Simulation summary

crystal; symmetry; theory; result
IrNb3P6O24; R3; r2SCAN; "electron mass (in the ab plane) 7.4 m_e; electron mass (along c) 6.4 m_e"
Mn2ZnO4; I41/a; r2SCAN+U; "electron mass (in the ab plane) 1.3 m_e; electron mass (along c) 1.8 m_e"
RuK2O2F4; C2/m; r2SCAN; "electron mass (along b) 7.6 m_e; electron mass (at 15° from c) 17 m_e; electron mass (at 15° from the normal to the bc plane) 20 m_e"
Ba4TiSb4; P42/nmc; r2SCAN+rVV10; "electron mass (in the ab plane) 0.97 m_e; electron mass (along c) 1.1 m_e"
AuBa2P3; P21/c; r2SCAN+rVV10; "electron mass (along b) 0.47 m_e; electron mass (at 10° from [10−1]) 1.2 m_e; electron mass (at 27° from [101]) 1.3 m_e"
Cr3SeBr7; P3m1; r2SCAN+U+rVV10; "electron mass (in the ab plane) 0.94 m_e; electron mass (along c) 4.9 m_e"
CaTeO3; P21; r2SCAN; "electron mass (along a) 1.2 m_e; electron mass (along b) 1.9 m_e"
IrMnAgCl6; P-31c; r2SCAN+U; "electron mass (in the ab plane) 3.8 m_e; electron mass (along c) 1.2 m_e"
MoKF6; Immm; r2SCAN+U; "electron mass (along a) 16 m_e; electron mass (along b) 18 m_e; electron mass (along c) 46 m_e"
SrLaS2F; P4/nmm; r2SCAN; electron mass (in the ab plane) 0.33 m_e
KAsBr3; C2/m; r2SCAN+rVV10; "electron mass (along b) 1.9 m_e; electron mass (normal to the bc plane) 2.3 m_e; electron mass (along c) 27 m_e"
CaSnP2O8; C2/m; r2SCAN; "electron mass (along b) 0.51 m_e; electron mass (at 6° from the normal to the bc plane) 0.81 m_e; electron mass (at 6° from c) 0.91 m_e"